Computed values

Crystal & Symmetry & Method & Energy relative to the composition-weighted average of ZnTe and BeTe in their F-43m forms [meV/atom] \\
\hline
tetragonal ZnBeTe2 & P-4m2 & PET-OMAD-S+D3(BJ) (machine-learned potential) & 14.94 \\